{"compound": "hexagonal UPt2Sn", "space_group": "P63/mmc, hexagonal", "system": "(11-20) face, 10.3 Å thick layer", "method": "LDA", "net magnetic moment [μB per atom]": 0.4}
{"compound": "tetragonal Fe7Ir", "space_group": "I4/mmm, tetragonal", "system": "(1 0 0) face, 10.1 Å thick layer", "method": "HSE06", "net magnetic moment [μB per atom]": 2.7}
{"compound": "monoclinic CoPdNi", "space_group": "C2/m, monoclinic", "method": "r²SCAN", "net magnetic moment [μB per atom]": 1.0}
{"compound": "Cd4FeOTeSe3", "space_group": "P1", "method": "SCAN+rVV10", "net magnetic moment [μB per atom]": 0.4}
{"compound": "Fe5Ni6Ge", "system": "(001) thin film, thickness ≈ 10 Å, indices referred to the ordered cell", "method": "LDA", "net magnetic moment [μB per atom]": 1.3}
{"compound": "hexagonal Sr3MnN3", "space_group": "P63/m, hexagonal", "system": "(0001) face, 5.2 Å thick layer", "method": "r²SCAN", "net magnetic moment [μB per atom]": 0.1}
{"compound": "orthorhombic MnCu3O4", "space_group": "Fmmm, orthorhombic", "method": "r²SCAN", "remark": "doubtful", "net magnetic moment [μB per atom]": 0.8}
{"compound": "trigonal NaFeO6I", "space_group": "P312, trigonal", "system": "(11-20) face, 5.0 Å thick layer", "method": "HISS", "net magnetic moment [μB per atom]": 0.4}
{"compound": "trigonal Mn2Co3Ge", "space_group": "P-3m1, trigonal", "method": "r²SCAN", "net magnetic moment [μB per atom]": 1.5}
{"compound": "tetragonal Mg2TiAu3", "space_group": "P4/mmm, tetragonal", "system": "(1 0 1) face, 9.1 Å thick layer", "method": "r²SCAN", "net magnetic moment [μB per atom]": 0.2}
{"compound": "tetragonal TbScGe", "space_group": "I4/mmm, tetragonal", "method": "r²SCAN", "net magnetic moment [μB per atom]": 2.3}
{"compound": "NdBr3", "space_group": "Cmcm", "method": "HSE03", "net magnetic moment [μB per atom]": 0.8}